Computed values

Formula; Space group; observed; Functional; Remark; Result
Br4 Cs2 I2 V1; I4/mmm; -; HSE06; -; calculated lowest direct bandgap 1.24 eV
Ag2 Br6 Ca1 Hg1; R3; -; HSE06; -; "calculated lowest direct bandgap 2.17 eV; calculated band gap in the presence of spin-orbit coupling 2.15 eV; calculated minimum direct band gap with spin-orbit coupling 2.15 eV"
RbTl(HF2)2; I422; -; HSE06; -; "calculated lowest direct bandgap 6.74 eV; calculated band gap in the presence of spin-orbit coupling 5.77 eV; calculated minimum direct band gap with spin-orbit coupling 6.06 eV"
orthorhombic NH4MnF3; -; -; r2SCAN+U; -; calculated lowest direct bandgap 4.32 eV
As1 Bi1 O3; P21/c; -; HSE06; -; "calculated lowest direct bandgap 4.07 eV; calculated band gap in the presence of spin-orbit coupling 3.20 eV; calculated minimum direct band gap with spin-orbit coupling 3.57 eV"
C2H7N4O5PZn; P21/c; -; HSE06; -; "calculated lowest direct bandgap 6.19 eV; calculated band gap in the presence of spin-orbit coupling 6.19 eV"
Mg1 Mo1 N4 Zn2; I-42m; -; HSE06; -; "calculated lowest direct bandgap 2.91 eV; calculated band gap in the presence of spin-orbit coupling 2.88 eV"
SrBr2; Pnma; -; HSE06; -; "calculated lowest direct bandgap 5.69 eV; calculated band gap in the presence of spin-orbit coupling 5.62 eV"
Cs2 F6 Nd1 Rb1; P21/c; -; r2SCAN; 4f levels left out; calculated lowest direct bandgap 7.08 eV
NH4CN7; P21; -; HSE06; -; "calculated lowest direct bandgap 4.77 eV; calculated band gap in the presence of spin-orbit coupling 4.75 eV"
B1 Cl1 Eu2 N2; R-3m; -; HSE06; -; calculated lowest direct bandgap 1.78 eV
Na3 O6 Rh1 Zn2; C2/m; -; HSE06; -; calculated lowest direct bandgap 1.10 eV
O8 V3 Zn2; P-1; -; HSE06; -; calculated lowest direct bandgap 2.63 eV
O3 Rb2 Ti1; Cmcm; -; HSE06; -; "calculated lowest direct bandgap 5.23 eV; calculated band gap in the presence of spin-orbit coupling 5.23 eV"
SnClF3; R-3; -; HSE06; -; "calculated lowest direct bandgap 3.94 eV; calculated band gap in the presence of spin-orbit coupling 3.79 eV; calculated minimum direct band gap with spin-orbit coupling 3.90 eV"
Cd4 Mg1 Se5; R3m; -; GW (G0W0 from r2SCAN); -; "calculated lowest direct bandgap 2.04 eV; QP weight at the VBM 0.77; Z_CBM 0.81; calculated band gap in the presence of spin-orbit coupling 1.93 eV; calculated minimum direct band gap with spin-orbit coupling 1.93 eV"
Na2Mn(SO4)2·4H2O; P21/c; -; HSE06; -; calculated lowest direct bandgap 5.61 eV
F6 Fe1 Ti1; C2; -; r2SCAN+U; -; calculated lowest direct bandgap 1.66 eV
LaBi3Ti3O12; Pc; -; HSE06; -; "calculated lowest direct bandgap 3.99 eV; calculated band gap in the presence of spin-orbit coupling 3.72 eV; calculated minimum direct band gap with spin-orbit coupling 3.83 eV"
BaHCl3; P21/c; -; HSE06; -; "calculated lowest direct bandgap 6.84 eV; calculated band gap in the presence of spin-orbit coupling 6.84 eV"
Ca2 Mn2 O2 S1 Se1; Cm; -; HSE06; -; calculated lowest direct bandgap 3.37 eV
Gd1 H1 Po1; P-6m2; -; HSE06; -; "calculated lowest direct bandgap 2.15 eV; calculated band gap in the presence of spin-orbit coupling 1.55 eV"
Fr1 Po2 Sc1; P63/mmc; -; HSE06; -; "calculated lowest direct bandgap 1.44 eV; calculated band gap in the presence of spin-orbit coupling 0.46 eV; calculated minimum direct band gap with spin-orbit coupling 0.55 eV"
Cl3 Na1; Pnma; -; GW (G0W0 from r2SCAN); -; "calculated lowest direct bandgap 5.30 eV; QP weight at the VBM 0.76; Z_CBM 0.77"
In2 S5 Zn2; P63mc; optical gap 2.65 eV (hexagonal, 77 K, from fundamental absorption edge), optical gap 2.5 eV (hexagonal, 300 K, from fundamental absorption edge); HSE06; -; "calculated lowest direct bandgap 0.86 eV; calculated band gap in the presence of spin-orbit coupling 0.84 eV"
Ce1 Eu1 F6; Fm-3m; -; HSE06; -; calculated lowest direct bandgap 0.11 eV
NaNpSe2; R-3m; -; HSE06; -; calculated lowest direct bandgap 1.56 eV
C7H9FO2; C2/c; -; HSE06; -; "calculated lowest direct bandgap 3.57 eV; calculated band gap in the presence of spin-orbit coupling 3.57 eV"
Cd1 Cl6 In1 Tm1; P-31c; -; HSE06; 4f levels left out; calculated lowest direct bandgap 3.82 eV
Ag1 Cd2 Cu1 F8; P-1; -; HSE06; -; calculated lowest direct bandgap 3.36 eV
Lu2 O2 Se1; P63/mmc; -; HSE06; -; "calculated lowest direct bandgap 2.98 eV; calculated band gap in the presence of spin-orbit coupling 2.81 eV; calculated minimum direct band gap with spin-orbit coupling 2.81 eV"
Ca1 O2 Zn1; P3121; -; HSE06; -; "calculated lowest direct bandgap 4.05 eV; calculated band gap in the presence of spin-orbit coupling 4.03 eV"